DFT-HSE06 gives Si on Al's site in wurtzite AlN in P63mc (charge 0, spin 1/2, about Cs symmetry, nucleus: N with 4 Al at 1.87 to 1.88 Å, 3.52 Å from the atom with the most spin) (remark: this charge is never the stable one) a principal component of A(¹⁴N) with the smallest absolute value of 23.5 MHz, an intermediate-magnitude principal value of the ¹⁴N hyperfine tensor of 23.6 MHz, a largest-magnitude principal value of the ¹⁴N hyperfine tensor of 27.3 MHz and a core contribution to A<sub>iso</sub>(¹⁴N) of -0.63 MHz.
DFT-HSE06 predicts that a vacancy–vacancy defect pair (VN–VGa) in GaN (charge +1, spin 1/2, about C1 symmetry, nucleus: N with 4 Ga at 1.95 Å, 2.98 Å from the atom with the most spin) has a principal component of A(¹⁴N) with the smallest absolute value of 2.13 MHz, an intermediate-magnitude principal value of the ¹⁴N hyperfine tensor of 2.13 MHz, a largest-magnitude principal value of the ¹⁴N hyperfine tensor of 8.60 MHz and a core contribution to A<sub>iso</sub>(¹⁴N) of -2.05 MHz.
DFT-HSE06 predicts that a vacancy–vacancy defect pair (VO–VO) in Si<sub>2</sub>N<sub>2</sub>O in Cmc2<sub>1</sub>, #36 (charge +1, spin 1/2, about Cs symmetry, nucleus: N with 3 Si at 1.69 to 1.78 Å, 1.69 Å from the atom with the most spin, mean of 2 alike) (remark: this charge is never the stable one) has a principal component of A(¹⁴N) with the smallest absolute value of 9.77 MHz, an intermediate-magnitude principal value of the ¹⁴N hyperfine tensor of 9.97 MHz, a largest-magnitude principal value of the ¹⁴N hyperfine tensor of 19.2 MHz and a core contribution to A<sub>iso</sub>(¹⁴N) of -2.85 MHz.
DFT-HSE06 gives a vacancy–Ge defect pair (VSi–GeSi) in β-Si<sub>3</sub>N<sub>4</sub> (charge -1, spin 1/2, about C1 symmetry, nucleus: N with 3 Si at 1.74 to 1.75 Å, 2.6 Å from the atom with the most spin) a principal component of A(¹⁴N) with the smallest absolute value of 6.08 MHz, an intermediate-magnitude principal value of the ¹⁴N hyperfine tensor of 6.16 MHz, a largest-magnitude principal value of the ¹⁴N hyperfine tensor of 21.7 MHz and a core contribution to A<sub>iso</sub>(¹⁴N) of -4.93 MHz.
DFT-HSE06 predicts that a B monovacancy (VB) in BN in F-43m, #216 (charge -1, spin 1, about Cs symmetry, nucleus: N with 3 B at 1.51 to 1.52 Å, with the most spin, mean of 2 alike) has a principal component of A(¹⁴N) with the smallest absolute value of 10.7 MHz, an intermediate-magnitude principal value of the ¹⁴N hyperfine tensor of 11.1 MHz, a largest-magnitude principal value of the ¹⁴N hyperfine tensor of 60.2 MHz and a core contribution to A<sub>iso</sub>(¹⁴N) of -16.3 MHz.